Calculated properties

amorphous InGaZnO4, O atom (neighbours Ga at 1.85 Å (which has 4 O), Zn at 1.87 Å (3 O), In at 2.27 Å (6 O), In at 2.39 Å (6 O); 3.02 Å from the defect) at an O vacancy (charge 0; the missing O was bonded to 2 Ga and 1 Zn; nearest metals Ga at 1.6 Å, Ga at 1.6 Å, Zn at 2.0 Å, Zn at 3.8 Å and In at 3.8 Å) by LAK with a full core hole on r2SCAN geometries (remark: such values missed their lab check; a learned potential made the glass) → O K-edge NEXAFS onset shift referenced to the same atom without the defect -0.58 eV, shift in the center of gravity of the O K-edge absorption relative to the same atom without the defect 0.04 eV